{"compound": "Y₃AuIn₃", "space_group": "C2/m, #12", "method": "r²SCAN", "shortest Au–In bond length [angstrom]": 2.73, "nearest-neighbour spacing d(In–In) [angstrom]": 2.87, "shortest Y–In bond length [angstrom]": 3.13, "shortest Y–Au bond length [angstrom]": 3.15}
{"compound": "CrAsP", "space_group": "C2/m, #12", "method": "r²SCAN", "nearest-neighbour spacing d(P–P) [angstrom]": 2.24, "shortest Cr–P bond length [angstrom]": 2.38, "shortest Cr–As bond length [angstrom]": 2.55}
{"compound": "CsKRe2O8", "space_group": "R-3m", "method": "r²SCAN", "shortest Re–O bond length [angstrom]": 1.73, "shortest K–O bond length [angstrom]": 2.74, "shortest Cs–O bond length [angstrom]": 3.19}
{"compound": "EuInCl3", "space_group": "Cmcm", "method": "r²SCAN+rVV10", "shortest Eu–Cl bond length [angstrom]": 2.83, "shortest In–Cl bond length [angstrom]": 3.06}
{"compound": "Y₂Ni₄Ga₃Sn", "space_group": "P4̄m2, #115", "method": "r²SCAN", "shortest Ni–Ga bond length [angstrom]": 2.33, "shortest Ni–Sn bond length [angstrom]": 2.50, "shortest Y–Ni bond length [angstrom]": 3.13}
{"compound": "zinc iodate", "space_group": "P2₁, #4", "method": "r²SCAN", "shortest I–O bond length [angstrom]": 1.82, "shortest Zn–O bond length [angstrom]": 2.05}
{"compound": "C12H26Br2CaN6O8", "space_group": "P-1", "method": "r²SCAN+rVV10", "shortest O–H bond length [angstrom]": 0.98, "shortest N–H bond length [angstrom]": 1.02, "shortest C–H bond length [angstrom]": 1.07, "shortest C–O bond length [angstrom]": 1.25, "shortest C–N bond length [angstrom]": 1.32, "nearest-neighbour spacing d(C–C) [angstrom]": 1.37}
{"compound": "K₄CuNi₃F₁₂", "space_group": "Im3̄m, #229", "method": "r²SCAN+U", "shortest Ni–F bond length [angstrom]": 2.00, "shortest Cu–F bond length [angstrom]": 2.01, "shortest K–F bond length [angstrom]": 2.84}
{"compound": "AuZn", "space_group": "P2₁3, #198", "method": "r²SCAN", "shortest Au–Zn bond length [angstrom]": 2.66}
{"compound": "CsNaZn3O4", "space_group": "Cm", "method": "r²SCAN", "shortest Zn–O bond length [angstrom]": 1.92, "shortest Na–O bond length [angstrom]": 2.19, "shortest Cs–O bond length [angstrom]": 2.96}
{"compound": "YMg₃", "space_group": "Pm3̄m, #221", "method": "r²SCAN", "shortest Y–Mg bond length [angstrom]": 3.30}
{"compound": "Y₆As₃P₂Se", "space_group": "C2/m, #12", "method": "r²SCAN", "shortest Y–As bond length [angstrom]": 2.84, "shortest Y–P bond length [angstrom]": 2.84, "shortest Y–Se bond length [angstrom]": 2.93}